## gas-phase DEA reaction FeO₂ + e⁻ → FeO + O⁻
ωB97M-V//ωB97X-D3(BJ) results
remark: not checked against measurements; unsure, as CCSD(T) disagrees; a ground state's spin is unsure
thermochemical reaction threshold ΔE(0 K): 2.14 eV

## the gas-phase dissociative electron attachment e⁻ + Bi(OH)2 → Bi(OH) + OH⁻
PBE0-D3(BJ)//ωB97X-D3(BJ) results
remark: not checked against measurements
thermochemical reaction threshold ΔE(0 K): 1.08 eV

## gas-phase ion-pair formation e⁻ + HfCpF → HfF⁺ + Cp⁻ + e⁻
CCSD(T)//ωB97X-D3(BJ) results
remark: not checked against measurements
thermochemical reaction threshold ΔE(0 K): 9.63 eV

## electron-impact ion-pair formation from gas-phase AuF₂ giving AuF⁺ and F⁻
B2GP-PLYP-D3(BJ)//ωB97X-D3(BJ) results
remark: not checked against measurements; an electronic state is unsure
thermochemical reaction threshold ΔE(0 K): 10.57 eV

## gas-phase dissociative electron attachment e⁻ + GaMeF → GaMe + F⁻
r2SCAN-D4//ωB97X-D3(BJ) results
remark: not checked against measurements
thermochemical reaction threshold ΔE(0 K): 0.96 eV

## the gas-phase dissociative electron attachment e⁻ + GaH2Cl → GaH2⁻ + Cl
r2SCAN-D4//ωB97X-D3(BJ) results
remark: not checked against measurements
thermochemical reaction threshold ΔE(0 K): 3.43 eV

## gas-phase dissociative electron attachment e⁻ + Al(nBu)Cl2 → AlCl2 + nBu⁻
B2GP-PLYP-D3(BJ)//ωB97X-D3(BJ) results
remark: not checked against measurements
thermochemical reaction threshold ΔE(0 K): 3.47 eV

## reaction TeBr(NH₂)(g) + e⁻ → TeBr⁺(g) + NH₂⁻(g) + e⁻
ωB97M-V//ωB97X-D3(BJ) results
remark: not checked against measurements
thermochemical reaction threshold ΔE(0 K): 10.32 eV

## gas-phase dissociative electron attachment e⁻ + HfF4(NMe3) → HfF4⁻ + NMe3
r2SCAN-D4//ωB97X-D3(BJ) results
remark: not checked against measurements
thermochemical reaction threshold ΔE(0 K): 0.76 eV

## gas-phase dissociative ionization e⁻ + SiH(OEt) → Si(OEt)⁺ + H + 2 e⁻
B2GP-PLYP-D3(BJ)//ωB97X-D3(BJ) results
remark: not checked against measurements
thermochemical reaction threshold ΔE(0 K): 9.11 eV

## gas-phase dissociative ionization e⁻ + HfCl3(NHtBu) → HfCl3⁺ + NHtBu + 2 e⁻
B2GP-PLYP-D3(BJ)//ωB97X-D3(BJ) results
remark: not checked against measurements
thermochemical reaction threshold ΔE(0 K): 12.41 eV

## the gas-phase ion-pair formation e⁻ + InMe2(OSiH3) → InMe2⁺ + SiH3O⁻ + e⁻
CCSD(T)//ωB97X-D3(BJ) results
remark: not checked against measurements
thermochemical reaction threshold ΔE(0 K): 7.01 eV

## dissociative electron ionisation of an isolated CBr₃I molecule into CBr₂I⁺, atomic bromine and 2 outgoing electrons
B2GP-PLYP-D3(BJ)//ωB97X-D3(BJ) results
remark: this method's mean absolute error is over its lab check's limit
thermochemical reaction threshold ΔE(0 K): 9.82 eV

## gas-phase DEA reaction GeF₂(OH) + e⁻ → GeF(OH) + F⁻
B2GP-PLYP-D3(BJ)//ωB97X-D3(BJ) results
remark: not checked against measurements
thermochemical reaction threshold ΔE(0 K): -0.41 eV

## electron-impact ion-pair formation from gas-phase IrHF₂ giving IrF₂⁺ and H⁻
r2SCAN-D4//ωB97X-D3(BJ) results
remark: not checked against measurements
thermochemical reaction threshold ΔE(0 K): 12.59 eV

## electron-impact ion-pair formation from gas-phase CH₂FCH₂ giving C₂H₃F⁺ and H⁻, parent molecule: 2-fluoroethyl radical
CCSD(T)//ωB97X-D3(BJ) results
remark: not checked against measurements
thermochemical reaction threshold ΔE(0 K): 10.93 eV